PET-MAD-S 1.6 (machine-learned potential) gives the barium titanium rhodium phosphide BaTiRhP2 (I-4m2) (remark: without LO-TO splitting) an ω<sub>max</sub>(Γ) of 372 1/cm.